Computed values

When the In0.0625Ga0.9375As0.75P0.25/In0.25Al0.25Ga0.5P interface, (001) orientation, at the in-plane lattice constant of AlP0.75Sb0.25 is calculated with HSE06 + SOC, the band offset CBM(In0.25Al0.25Ga0.5P) − CBM(In0.0625Ga0.9375As0.75P0.25) is 0.101 eV, the band offset VBM(In0.0625Ga0.9375As0.75P0.25) − VBM(In0.25Al0.25Ga0.5P) is 0.461 eV, the computed band gap Eg of In0.0625Ga0.9375As0.75P0.25 is 1.46 eV and the computed band gap Eg of In0.25Al0.25Ga0.5P is 2.02 eV. We ran HSE06 + SOC on the Ge/Si0.90625Sn0.09375 interface, (001) orientation, at the in-plane lattice constant of Si0.25Ge0.75 and found that its band offset CBM(Si0.90625Sn0.09375) − CBM(Ge) is -0.540 eV, its band offset VBM(Ge) − VBM(Si0.90625Sn0.09375) is 0.543 eV and its computed band gap Eg of Ge is 0.704 eV. We ran a dielectric-dependent hybrid + SOC on CaTiO3/CaHf0.5Ti0.5O3 on LaGaO3(001) (remark: this method failed a lab check: barrier for electrons) and found that its band offset CBM(CaHf0.5Ti0.5O3) − CBM(CaTiO3) is 0.740 eV. When the Zn0.1875Cd0.8125Se/Hg0.1875Zn0.125Cd0.25Mg0.4375Se interface, (001) orientation, at the in-plane lattice constant of InP is calculated with HSE06 + SOC, the band offset CBM(Hg0.1875Zn0.125Cd0.25Mg0.4375Se) − CBM(Zn0.1875Cd0.8125Se) is 0.234 eV, the band offset VBM(Zn0.1875Cd0.8125Se) − VBM(Hg0.1875Zn0.125Cd0.25Mg0.4375Se) is 0.204 eV, the computed band gap Eg of Zn0.1875Cd0.8125Se is 1.46 eV and the computed band gap Eg of Hg0.1875Zn0.125Cd0.25Mg0.4375Se is 1.90 eV.